At the PBEsol+SOC level, CoBi2O6 in P-31m shows an electronic density of states near the Fermi level (within about 0.2 eV) of 0.373 states/eV per atom, a highest spin moment of any atom of 2.610 Bohr magnetons and a largest orbital moment magnitude on any atom of 0.160 Bohr magnetons.
At the r2SCAN level, titanium monofluoride in No. 166 (biaxially strained by +2% in the (0001) plane, cell otherwise fixed) (remark: doubtful: the average over energy may be far from the value at the Fermi level itself, and can even change the other way) shows an electronic density of states near the Fermi level (within about 0.2 eV) of 0.397 states/eV per atom and a ⟨v_F⟩ of 1.165 10⁵ m/s.
At the AM05 level, In4NAs2P in No. 160 shows an electronic density of states near the Fermi level (within about 0.2 eV) of 0.104 states/eV per atom.
At the BLYP level, In2AgSn2 in No. 156 shows an electronic density of states near the Fermi level (within about 0.2 eV) of 0.524 states/eV per atom.
According to AM05, Mg2Hg2S3Te in Cmmm has an electronic density of states near the Fermi level (within about 0.2 eV) of 0.222 states/eV per atom.
According to HSE06, Cr2Rh in Fd-3m has an electronic density of states near the Fermi level (within about 0.2 eV) of 0.416 states/eV per atom, a G_H of 142.0 GPa, a Hill Young's modulus E_H of 365.5 GPa, a second-order elastic constant C11 of 435.4 GPa, a second-order elastic constant C12 of 210.8 GPa and a second-order elastic constant C44 of 166.2 GPa.
At the LDA level, SrYCd4 in No. 119 shows an electronic density of states near the Fermi level (within about 0.2 eV) of 0.771 states/eV per atom.
At the N12 level, In2Ga3As3Bi2 in R3m shows an electronic density of states near the Fermi level (within about 0.2 eV) of 0.136 states/eV per atom.
At the r2SCAN level, Ag3Ga in Pm-3m shows an electronic density of states near the Fermi level (within about 0.2 eV) of 0.300 states/eV per atom and a ⟨v_F⟩ of 12.00 10⁵ m/s.
At the revTPSS level, SrAgZnGa in No. 160 shows an electronic density of states near the Fermi level (within about 0.2 eV) of 0.528 states/eV per atom and a ⟨v_F⟩ of 5.434 10⁵ m/s.
At the optB88-vdW level, BaZnGe in No. 194 shows an electronic density of states near the Fermi level (within about 0.2 eV) of 0.280 states/eV per atom.
At the PBEsol level, Ba2Sn in I4/mmm shows an electronic density of states near the Fermi level (within about 0.2 eV) of 1.015 states/eV per atom, a ⟨v_F⟩ of 3.874 10⁵ m/s, a free-carrier plasma energy averaged over all directions of 3.411 eV, an intraband plasma energy for polarisation parallel to the basal plane of 3.852 eV, a directionally averaged resistivity–mean free path product of 20.77 10⁻¹⁶ Ω m² and a basal-plane resistivity scaling figure of merit (ρ_0λ) of 16.26 10⁻¹⁶ Ω m².
At the PBEsol+SOC level, MnCo2Pd in No. 99 (at a pressure of 3 GPa) shows an electronic density of states near the Fermi level (within about 0.2 eV) of 0.767 states/eV per atom, a highest spin moment of any atom of 3.478 Bohr magnetons and a largest orbital moment magnitude on any atom of 0.086 Bohr magnetons.
According to r2SCAN+rVV10, Ru3IrGeSi3 in No. 146 has an electronic density of states near the Fermi level (within about 0.2 eV) of 0.589 states/eV per atom.
According to HSE06, V5Mo in P-3m1 (+2.4% biaxial strain in the (0001) plane, other dimensions held) has an electronic density of states near the Fermi level (within about 0.2 eV) of 0.977 states/eV per atom, an E_strained − E_unstrained of 21.14 meV/atom and an average in-plane normal stress (+ tensile, − compressive) of 9.997 GPa.
At the optB88-vdW level, Ba2NiAgN in No. 123 shows an electronic density of states near the Fermi level (within about 0.2 eV) of 0.556 states/eV per atom.